DFT results

TiTaNb (100) (space group I4mm, no. 107), t_film = 4.9 Å | PBEsol | work function: 3.7 eV
PdPb2 (100) (space group I4/mcm, no. 140), t_film = 10.3 Å | PBEsol | work function: 4.0 eV